compound  space group  case  measured  functional  calculated minimum direct band gap [eV]
Ga₆PAs₅  C222  -  -  B1WC  1.448
2H-tungsten(IV) telluride  P6₃/mmc  +2.4% (0001) biaxial strain  -  HSE06  1.078
dimagnesium silicate  I4̄2d  -  Mg2SiO4 (forsterite, Pnma): band gap = 8.7 eV (300 K, normal-incidence specular reflectance)  LDA  4.481
Mg₂AlNbO₆  I4/m  -  -  DD-r2SCANH+SOC  6.156